PBE predicts that HfPdGa (P-62c) has a modulus of rigidity of 65 GPa and a Young modulus of 169 GPa. r²SCAN+rVV10 predicts that RbBiMgNiO6 (P312, trigonal) has a modulus of rigidity of 28 GPa and a Young modulus of 72 GPa. r2SCAN gives SrTiGeO5 (C2/c, monoclinic) a modulus of rigidity of 49 GPa and a Young modulus of 131 GPa. r2SCAN gives EuRh5H2 (Cmmm, orthorhombic) a modulus of rigidity of 70 GPa and a Young modulus of 183 GPa.